First-principles data

| Compound | Space group | Method | Result |
|---|---|---|---|
| rhombohedral BeGaNS | R3m | r2SCAN | electronic permittivity by r2SCAN 5.52 |
| cubic KPbO$_3$ | Pm$\bar{3}$m | r2SCAN+rVV10 | bulk modulus 92 GPa |